Calculated properties

InGaZnO$_{4}$ in the amorphous phase, O atom (bonded to 1 Ga and 3 Zn; to 1 Ga and 2 Zn without the defect; 3.69 Å from the defect) at an O vacancy (charge +2; the missing O was bonded to 1 Ga and 2 Zn; nearest metals Zn at 2.6 Å, Zn at 2.8 Å, Zn at 2.9 Å, Ga at 2.9 Å and Ga at 3.5 Å)
functional: r2SCAN
remark: such values missed their lab check; a learned potential made the glass
quadrupole coupling C_Q of ¹⁷O: 3.40 MHz
field-gradient asymmetry η: 0.80